With B3LYP, we obtain for SrTi2GeO6 (space group P4/mmm) (at 4 GPa) a calculated band gap of 3.75 eV.
With AM05, we obtain for Pt6GeSi2 (space group P-62m) (+1% biaxial strain in the (0001) plane) a calculated band gap of 0.00 eV.